Crystal, Case, Theory, Remark, Calculated mean energy of the lowest minority-spin impurity band in the gap above the valence band edge [eV], Calculated lower edge of the lowest minority-spin in-gap impurity band relative to the VBM [eV], "Calculated EIB,top − E_VBM for the lowest minority-spin in-gap impurity band [eV]", Electron occupation of the lowest spin-down (minority) impurity band in the gap [%], Share on C of the lowest minority-spin impurity band in the gap [%], Weight of the lowest minority-spin in-gap impurity band on the atoms neighboring C [%]
"C-doped InAlP2 (P-4m2, 6.25% of Al sites substituted, 6.8×10²⁰ cm⁻³)", "ordered alloy host, neutral dopants in a periodic supercell, lattice fixed at undoped r2SCAN values, Cs site, without spin-orbit coupling", TASK on r²SCAN geometries, "not checked against measurements; another form is close in energy, and other methods may prefer it", 1.57, 1.46, 1.64, 0.0, 35, 20